Calculated properties

Mg2Si2PSb2As [C2, no. 5] by r2SCAN => volume per atom 26 A^3/atom